Computed values

Within PBEsol, TiCoNiGa in I-4m2 (at 4 GPa) (remark: without LO-TO splitting) is found to have a maximum zone-center phonon frequency (no LO-TO splitting) of 313 1/cm.
Within r2SCAN, intermetallic TiAl in Pnma, orthorhombic (remark: without LO-TO splitting) is found to have a maximum zone-center phonon frequency (no LO-TO splitting) of 368 1/cm.
SnGeSi4 in P3m1 (+1.6% uniaxial strain along [0001], other dimensions held) was studied in r2SCAN (remark: without LO-TO splitting), where its maximum zone-center phonon frequency (no LO-TO splitting) equals 480 1/cm.
Y2PtAg in P4/mmm was studied in PET-OMat-S (machine-learned potential) (remark: without LO-TO splitting), where its maximum zone-center phonon frequency (no LO-TO splitting) equals 177 1/cm.
calcium tin fluoride (Ca₂SnF₈) in C2/m, monoclinic was studied in PBEsol (remark: without LO-TO splitting), where its maximum zone-center phonon frequency (no LO-TO splitting) equals 604 1/cm.
Within PET-OMAD-S (machine-learned potential), MgHg2ZnTe4 in R3m (remark: without LO-TO splitting) is found to have a maximum zone-center phonon frequency (no LO-TO splitting) of 256 1/cm.
copper gallium thallium sulfide (Cu₂GaTlS₄) in I4̄2m, tetragonal was studied in MACE-MPA-0 (machine-learned potential) (remark: without LO-TO splitting), where its maximum zone-center phonon frequency (no LO-TO splitting) equals 297 1/cm.
Within PBEsol, lanthanum iridium phosphide (LaIr₂P₂) in I4/mmm, tetragonal (under 6 GPa) (remark: without LO-TO splitting) is found to have a maximum zone-center phonon frequency (no LO-TO splitting) of 398 1/cm.